rev-vdW-DF2 predicts that In<sub>3</sub>AlSb<sub>3</sub>As (Pmm2, #25) (remark: doubtful: it includes the strain energy of another functional's geometry) has a ΔH<sub>mix</sub> relative to In<sub>3</sub>AlAs<sub>4</sub> (Pmm2) and In<sub>3</sub>AlSb<sub>4</sub> (Pmm2) of 12.80 meV per atom.